Simulation summary

With r2SCAN, we obtain for AlInP2 (P-4m2) (-0.8% biaxial strain in the (001) plane) a computed Eg (direct) of 2.215 eV. When Al0.5In0.5P (alloy, F-43m) is measured, the smallest direct gap is 2.61 eV (film, 6e+17 carriers per cm³, p-type cladding layer in laser structure, photoreflectance). With HSE06, we obtain for zinc oxide (ZnO) (P4/mmm) (-1.2% biaxial strain in the (001) plane) (remark: doubtful: the step to a band edge, which was taken from another method's bands, may not hold here) a computed Eg (direct) of 3.868 eV. Measurements on unstrained ZnO (wurtzite, P63mc) find a band gap of 3.2 eV. With mBJ, we obtain for LiMg6InO8 (P4/mmm) a computed Eg (direct) of 4.287 eV. Calculations on WSnS3Se (P3m1) (+1% biaxial strain in the (0001) plane) with HSE03 yield a computed Eg (direct) of 1.342 eV. With PBEsol, we obtain for MoWO6 (Amm2) (+1.2% shear strain between [100] and [010]) (remark: doubtful) a computed Eg (direct) of 1.282 eV. Calculations on hafnia (HfO2) (P4_2/nmc) (at 12 GPa) with HSE06@PBE yield a computed Eg (direct) of 6.525 eV. In experiments on HfO2 (phase not stated) at ambient pressure, the smallest direct gap is 5.9 eV. Calculations on Y4HfZrO10 (Amm2) (+0.75% biaxial strain in the (100) plane) with PBE yield a computed Eg (direct) of 4.414 eV. With HSE06@PBE, we obtain for SLAO (SrLaAlO4) (I4mm) a computed Eg (direct) of 5.213 eV.